A two-dimensional structure of SrH2S2 [#164] (1L) was studied in r²SCAN+D4, where its electron affinity equals 1.0 eV.
Within DFT (LDA), TlSe-type KInS2(100) (thickness t = 15.4 Å) is found to have an electron affinity of 4.1 eV.